First-principles data

DFT-PBEsol gives GaGeO3 (space group P-31m) a formation energy from the elements of -1.74 eV/atom.